Calculated properties

Crystal; Symmetry; Case; Method; Result
SrBi; Cmcm; at 6 GPa; GGA-PBEsol; "density of states within about 0.2 eV of the Fermi level 0.609 states/eV per atom; mean Fermi velocity 4.771 10⁵ m/s"
KBiZr2O6; Pmm2; +1.2% uniaxial strain along [010]; PBE0@PBE; calculated smallest direct gap 5.484 eV
Ti4CN3; C2/m; +0.8% uniaxial strain along [100]; DFT-LDA; "density of states within about 0.2 eV of the Fermi level 0.349 states/eV per atom; energy relative to the unstrained cell 0.895 meV/atom; uniaxial stress, positive in tension 3.872 GPa"
Ge1 Ni3 Pt1 Si3; Pm; ε_biax = -1% in the (010) plane; GGA-PBE; "lattice constant a 5.289 Å; lattice constant b 3.489 Å; lattice constant c 5.779 Å; density 8.222 g/cm³; mean distance to the nearest neighbour 2.336 Å; shortest distance from Pt to its first shell of neighbours 2.379 Å"